Computed values

Calculations on HfO₈TiZr₂ [I4̄2m] (uniaxial [001] strain of +0.8%) with PBE yield a mean ε_trans of -0.131 %. Calculations on ordered GaP₀.₄As₀.₆ [I4̄m2] ((001) in-plane biaxial strain of -2.4%, no out-of-plane cell relaxation) with LDA yield a harmonic average of the effective mass of holes over crystal directions of 0.157 m_0, an E_strain of 15.46 meV/atom and a ⟨σ_∥⟩ (tension positive) of -4.967 GPa. With rev-vdW-DF2, we obtain for BN₂Sc [Pmmn] (fixed AlBN₂ cell) a harmonic average of the effective mass of holes over crystal directions of 0.740 m_0. Calculations on AuInO₂ [R3̄m] (fixed AgInO₂ cell) with PBEsol (remark: without LO-TO splitting) yield a maximum zone-center phonon frequency (no LO-TO splitting) of 607 cm-1. Calculations on Cd3SeTe2 [P3m1] (on the lattice of Hg3SeTe2) with PET-OMat-S+D3(BJ) (machine-learned potential) yield an elastic stiffness coefficient c44 of 11.26 GPa, a Poisson's ratio (Voigt–Reuss–Hill average) of 0.346, a polycrystalline longitudinal elastic wave velocity v_l of 3.168 km s⁻¹, a polycrystalline transverse sound velocity of 1.539 km s⁻¹ and a Debye temperature from elastic wave velocities of 160.0 K. With PBEsol, we obtain for Sr3FeN3 [P63/m] a V/N of 18.4 Å3/atom. Calculations on ordered Ge₀.₅Si₀.₅O₂ [P2₁] (+0.8% biaxial strain parallel to (001)) with revPBE+D3(BJ) (remark: doubtful) yield a harmonic average of the effective mass of holes over crystal directions of 2.801 m_0. With PBE, we obtain for MoSTe [R3m] (at 1 GPa) a computed band gap of 0.29 eV. With r2SCAN, we obtain for N₃NbTa₂ [P6̄] (remark: doubtful) an electronic density of states near the Fermi level (within about 0.2 eV) of 0.094 states/eV per atom. Calculations on Al₂CoRh [P4/mmm] with PBEsol yield a V/N of 12.3 Å3/atom. Calculations on ErNb [P6̄m2] (fixed ErHf cell) with PBEsol yield a magnetization M of 1.30 μB/atom. Calculations on t-HfO₂ (-0.8% biaxial strain parallel to (001)) with PBE0@PBE yield a computed band gap of 7.19 eV. As measured, unstrained HfO2 (amorphous) has a band gap of 5.7 eV (electron energy loss spectroscopy). Calculations on PbCdS2 [P3m1] (on the lattice of PbCdSe2) with HSE06 yield a computed band gap of 2.03 eV. With GFN1-xTB (tight binding), we obtain for Al₄AsP₂Sb [Pmm2] (at 4 GPa) a V/N of 21.1 Å3/atom. Calculations on AlAsInP [Pmm2] (+2.4% biaxial strain parallel to (001)) with PBE yield a longest P–X distance (X = first-shell neighbor) of 2.598 Å and a strain along the (001) plane normal of -2.510 %. Calculations on CaI₂ [Pnnm] with PBE yield a V/N of 42.6 Å3/atom. Calculations on Al₂C₄Nb₃Ti₃ [P3̄m1] with SevenNet-l3i5 (machine-learned potential) yield an elastic stiffness coefficient c44 of 78.64 GPa, a Poisson's ratio (Voigt–Reuss–Hill average) of 0.288, a polycrystalline longitudinal elastic wave velocity v_l of 7.321 km s⁻¹, a polycrystalline transverse sound velocity of 3.997 km s⁻¹ and a Debye temperature from elastic wave velocities of 560.8 K. With PBEsol, we obtain for MgCu2-type Al₂Ca an electronic density of states near the Fermi level (within about 0.2 eV) of 0.475 states/eV per atom. Calculations on Ga₆S₂Se₃Te [P321] ((0001) in-plane biaxial strain of -3.6%, no out-of-plane cell relaxation) with PBE+D3(BJ) (remark: doubtful) yield an E_strain of 26.57 meV/atom. Calculations on rock-salt PbTe [Fm-3m] with PET-OMAD-S (machine-learned potential) yield a polycrystalline longitudinal elastic wave velocity v_l of 2.816 km s⁻¹, a polycrystalline transverse sound velocity of 1.543 km s⁻¹ and a Debye temperature from elastic wave velocities of 159.1 K. In experiments on it, the longitudinal speed of sound is 2900 m/s (NaCl type), the transverse speed of sound is 1610 m/s (rock-salt, ultrasonic) and the Debye temperature is 125 K (cubic, single crystal). Calculations on HfZrSe4 [C2/m] with HSE06 (remark: doubtful: the step to a band edge, which was taken from another method's bands, may not hold here) yield a computed band gap of 0.77 eV. With MACE-MPA-0 (machine-learned potential), we obtain for Al₃O₆Ti [R3] an elastic stiffness coefficient c44 of 99.48 GPa. With SevenNet-0 (machine-learned potential), we obtain for Hf₂N₇Zr₅ [R3̄m] a Voigt–Reuss–Hill shear modulus of 98.69 GPa, a VRH Young's modulus of 263.5 GPa, an elastic stiffness coefficient c11 of 392.3 GPa, an elastic stiffness coefficient c12 of 193.5 GPa, an elastic stiffness coefficient c13 of 215.7 GPa and an elastic stiffness coefficient c33 of 363.3 GPa. With PBEsol, we obtain for nickeline (NiAs) [P63/mmc] (at 10 GPa) a lowest Γ-point phonon frequency excluding acoustic modes (imaginary reported as negative) of 136.3 cm-1. Calculations on Ba3BPO7 [P63mc] (+1.5% uniaxial strain along [0001]) with PBEsol+D3(BJ) yield a computed band gap of 3.59 eV. With PBE, we obtain for beta-N₄Sn₃ [P6₃/m] ((112̄0) in-plane biaxial strain of +2%, no out-of-plane cell relaxation) an E_strain of 10.29 meV/atom and a ⟨σ_∥⟩ (tension positive) of 4.807 GPa. Calculations on Sn5O6 [P21/c] with HSE06@PBE yield a computed E_g^dir of 2.360 eV. With HSE03, we obtain for GeO₇SnY₂ [Cm] a computed band gap of 4.72 eV. Calculations on ordered Ga₀.₇₅Al₀.₂₅N [P4̄3m] (+1% biaxial strain parallel to (110)) with PBE yield a V/N of 12.0 Å3/atom. Calculations on AgAl₄Ni₂Ru [R3̄m] (+2.4% biaxial strain parallel to (0001)) with PBE yield a strain along the (0001) plane normal of -1.647 %. Calculations on ordered ZnSe₀.₂₅S₀.₇₅ [P4̄3m] (at 15 GPa) with PBEsol (remark: without LO-TO splitting) yield a maximum zone-center phonon frequency (no LO-TO splitting) of 389 cm-1. With LDA, we obtain for GeO₆Si₂ [C222] (-2.25% biaxial strain parallel to (001)) a V/N of 13.8 Å3/atom.